When Ca₂AlBiO₆ (R3, No. 146) is calculated with MS-PBEl (remark: doubtful), the direction-averaged hole mass mh (harmonic mean) is 3.417 m₀.
We ran r²SCAN+SOC on BaAu2GaGe (I-4m2) (-2.25% biaxial strain in the (110) plane) and found that its DOS near EF (about ±0.2 eV) is 0.426 states/eV per atom, its strain energy is 5.093 meV atom⁻¹ and its mean in-plane stress (negative in compression) is -1.587 GPa.
When Ti3Mo3AgCu (R3) is calculated with HSE12, the DOS near EF (about ±0.2 eV) is 0.679 states/eV per atom.
When ordered Ge₂.₅Si₁.₅C (R3m, No. 160) is calculated with GGA-PBEsol, the volume per atom is 17.3 A^3/atom.
When YAgF₄ (P4/mmm, No. 123) is calculated with TASK, the onset energy of strong light absorption (abs. coeff. 10/μm) is 8.122 eV, the power reflection coefficient at 589 nm is 3.682 %, the index of refraction at 589 nm is 1.475, the k at 589 nm is 0.000, the index of refraction at 193 nm is 1.603 and the k at 193 nm is 0.025.
When K₂InBiCl₆ (R3, No. 146) is calculated with r²SCAN (remark: without LO-TO splitting), the highest Γ-point phonon frequency is 242 cm⁻¹.
We ran HSEsol on CoCu4Sn (F-43m) (remark: not the ground state; doubtful) and found that its net magnetic moment μ is 0.33 μB per atom.
When LaCuPdAu (Pmmm, No. 47) is calculated with HSE, the DOS near EF (about ±0.2 eV) is 0.442 states/eV per atom and the avg. Fermi velocity vF is 5.361 10⁵ m/s.